Simulation summary

crystal & symmetry & case & functional & remark & result \\
\hline
the aqueous cleavage of the Si-O bond of SiF3-OGe(OH)3 (a cluster model of SiGe's oxide) by H3PO4 & - & 3 further explicit waters, etchant at 1 mol/L, associative path & ωB97M-V/SMD//B3LYP-D4 & this method missed its lab check; in ωB97M-V/SMD it lies below a neighboring minimum, so is no barrier from that side & free energy of the Si–O bond-forming transition state TS1 relative to the isolated reactants at 25 °C 13.5 kJ mol⁻¹; G_rel of the 4th TS (H transfer, 25 °C, zero at separated reactants) 26.0 kJ mol⁻¹ \\
one Sb atom on free-standing monolayer 1H-MoTe2 with one Te vacancy in the upper face & - & where it lands from below & r2SCAN+rVV10 & - & q_Bader(Sb) 0.19 e; Hirshfeld spin moment of Sb 1.69 μB; M_tot 3 μB; closest Sb–Te distance 2.81 Å \\
Cu2O(100) with 5.6 bridging OH per nm² (a model of copper's native oxide) & - & reaction Ru(EtCp)2 → C14H17Ru* + H* (by C-H scission; Ru(EtCp)2 = bis(ethylcyclopentadienyl)ruthenium) at a full inhibitor layer of butylphosphonic acid (bound by BuPO3H2 + OH* → PC4H10O3* + H2O; 5.6 per nm²), less one molecule per cell,, 1.43 nm² cell, gas at 10 Pa & transition-state theory on rev-vdW-DF2//r2SCAN+rVV10 & not checked against measurements; a surface atom is drawn up, over an unknown barrier; from a constrained structure, not a true saddle; the final products' energy is unknown; the reference layer relaxed to a lower form; with estimated vibrations & log10 of the net rate per site in s⁻¹ at 150 °C, ignoring competing reactions -34.4; log10 of the net rate per site in s⁻¹ at 250 °C, ignoring competing reactions -27.9; log10 of the net rate per site in s⁻¹ at 350 °C, ignoring competing reactions -23.5 \\
gaseous Mo(Me-amd)2 & - & name: bis(N,N'-dimethylacetamidinato)molybdenum & ωB97M-V//ωB97X-D3(BJ) & - & change in cation energy upon geometry optimization from the neutral structure -0.48 eV \\
Ni at the Σ9 (114)[11̄0] symmetric tilt grain boundary in bcc Mo & - & replacing Mo, 4.75 solute atoms per nm² & PBEsol + Landauer transport & the same calculation in r2SCAN missed its lab check on pure metals' clean boundaries & change in specific resistance relative to the clean grain boundary 0.163 fΩ m²; AR 1.00 fΩ m²; mean electron reflectivity 56.0 %; Landauer conductance per unit cross-sectional area 0.5574 ×10¹⁵ S/m² \\
In-Ga-Zn oxide (amorphous, 2:1:1 metal atomic ratio) & - & Zn atom (bonded to 4 O at 1.92 to 2.16 Å), quenched sample no. 2, free of defects & r2SCAN with semicore states & such values missed their lab check; a learned potential made the glass; the sign means little, as η is near 1 & electric quadrupole interaction constant C_Q(⁶⁷Zn) -27.5 MHz \\
excess Ba atom in non-crystalline SiO₂ & - & εF = Eg/2, referenced to the VBM & HSE06 on r2SCAN geometries & not checked against measurements; a learned potential made the glass & minimum-energy charge state q 2 e \\
gaseous ReOCl & - & name: chlorooxorhenium & PBE0-D3(BJ)//ωB97X-D3(BJ) & the singlet is spin-contaminated, so the true gap is probably about twice this & singlet–triplet splitting ΔEST (singlet minus triplet, no ZPE) 0.36 eV \\
magnesium-doped ZnO, hexagonal BN-like polymorph with planarity enforced, 50% cation-site doping & - & zero pressure, one Zn₂₄Mg₂₄O₄₈ SQS & DFT-PBEsol & not checked against measurements & a-axis length 3.461 Å; lattice constant c 4.308 Å \\
bimolecular oxidative-addition reaction between IrCl(CO)₂(g) and H₂O(g) producing IrH(OH)Cl(CO)₂(g) & - & - & r2SCAN-D4//ωB97X-D3(BJ) & the same calculation in ωB97M-V missed its lab check on transition metals' reaction enthalpies & H(products) − H(reactants) at 298 K -51.0 kJ mol⁻¹ \\
Ge segregated at the Σ7 (213̄0)[0001] symmetric tilt grain boundary in hcp Ru & - & lowest-energy site, one solute atom per 0.61 nm² & DFT-r2SCAN & - & distance from the Ge solute to the nearest Ru atom 2.38 Å; Ge solute charge from Bader analysis 0.20 e; Ge solute Voronoi volume 13.8 Å3 \\
isolated system of one neutral magnesium atom and one neutral rhodium atom & - & lowest-lying state found, central collision (b = 0), energy in the centre-of-mass frame & scalar-relativistic r2SCAN & not checked against measurements & distance of closest approach at 1 eV 1.801 Å; distance of closest approach at 3 eV 1.684 Å; distance of closest approach at 10 eV 1.474 Å; distance of closest approach at 30 eV 1.236 Å; distance of closest approach at 100 eV 0.976 Å; distance of closest approach at 300 eV 0.735 Å \\
solution-phase equilibrium CN⁻ + [Zn(H₂O)₆]²⁺ ⇌ [Zn(CN)(H₂O)₅]⁺ + H₂O (solvent: water) & - & ligand, in any protonation state: cyanide & r2SCAN-D4/SMD//B3LYP-D4 with no outer waters & the same calculation in ωB97M-V/SMD missed its lab check; the method's mean absolute error on like measurements is 8.8 log units & common logarithm of the equilibrium binding constant at 25 °C 10.8 \\
reaction Mo((CH3)3CN)2(HN(CH3)2)(N(CH3)2)(NH)* → Mo((CH3)3CN)2(N(CH3)2)(NH)* + HN(CH3)2* on Mo/N-terminated β-Mo2N(001) & - & - & harmonic transition-state theory on optB88-vdW//rev-vdW-DF2 & the same calculation in rev-vdW-DF2 missed its lab check on barriers; the program warned about an electronic state & log10 of the reverse reaction rate per site in s⁻¹ at unit coverages and 300 °C -3.7 \\
substitutional nitrogen impurity (N_O) in amorphous In-Ga-Zn-O of composition In:Ga:Zn = 3:1:1 & - & O site, original bond lengths 1.92 Å (Zn), 2.06 Å (In), 2.08 Å (In) & DD-PBE0 & a learned potential made the glass; not checked against measurements, and a related check on crystals missed; one site in one model & (1+/1−) level's depth below the conduction band minimum 0.99 eV; (1+/1−) level relative to the valence band maximum 1.94 eV \\
dysprosium sesquioxide & Ia3̄, No. 206 & interstitial lithium atom (Liᵢ) & DD-RSH-CAM & - & nearest-neighbour Li–O distance, charge state +1 1.83 Å; nearest-neighbour Li–O distance, charge state 0 1.81 Å \\